Simulation summary

When bromine hopping between interstitial positions in TiAl3 in I4/mmm, #139 (equilibrium site Br in place of an ejected Al, saddle of highest energy on the (001) in-plane path, Br with 3 nearest Al and 2 nearest Ti, host Al moved off lattice sites) is calculated with r²SCAN, the Br vibrational energy ħω (lowest of three modes, frozen host lattice) is 20 meV, the Br vibrational energy ħω (middle of three modes, frozen host lattice) is 25 meV and the ħω_max of the three Br modes (fixed host) is 38 meV.

When Br_i in MoN in Pnma, #62 (ground-state site, kick-out geometry with Br on the N site, Br neighbors: 6 Mo and 8 N, matrix N shifted off-lattice) is calculated with r²SCAN, the Br vibrational energy ħω (lowest of three modes, frozen host lattice) is 33 meV, the Br vibrational energy ħω (middle of three modes, frozen host lattice) is 35 meV and the ħω_max of the three Br modes (fixed host) is 35 meV.